Calculated properties

Task: estimate the HSE06 hybrid DFT result for O interstitial near the m-HfO2(001)/a-SiO2 interface (2.2 Å into the monoclinic HfO2 from interface 1, bonded to 2 Hf + 1 O at charge +2, bonded to 2 Hf + 1 Si at charge -2) (remark: one site in one model; the defect moves or rebonds away from this site; its depth differs with its charge).
Answer: total spin moment in charge state -1 1 μ_B, closest-neighbor bond length of the O atom, to Si, charge state -1 1.600 Å, Q(O) from IAO analysis, charge state -1 -0.88 e and Hirshfeld spin population of the most spin-polarized atom, O, charge state -1 0.53 μ_B

Q: What does HSE06 hybrid DFT give for an interstitial H atom near the interface of SiO2 with GaN(1-100) (2.1 Å inside a-SiO2 from interface 1, coordinated by 1 O (q = +1) or 1 Ga (q = -1)) (remark: one site in one model; its depth differs with its charge)?
A: The total spin moment in charge state -1 is 0.00 μ_B, the closest-neighbor bond length of the H atom, to Ga, charge state -1 is 1.581 Å and the Q(H) from IAO analysis, charge state -1 is -0.16 e.

Q: What does HSE06 hybrid DFT give for Na at an interstitial site near the interface between (001)-oriented silicon and its SiO2 overlayer in model 2 (0.3 Å into the amorphous SiO2 from interface 1, bonded to 5 O at charge +1) (remark: one site in one model)?
A: The total spin moment in charge state +1 is 0.00 μ_B, the closest-neighbor bond length of the Na atom, to O, charge state +1 is 2.405 Å and the Q(Na) from IAO analysis, charge state +1 is 0.82 e.